Calculated properties

## α-molybdenum monoboride
DFT (PBE) results
remark: doubtful: the average over energy may be far from the value at the Fermi level itself, and can even change the other way
density of electronic states g(E) within roughly 0.2 eV on either side of the Fermi level: 0.318 states/eV per atom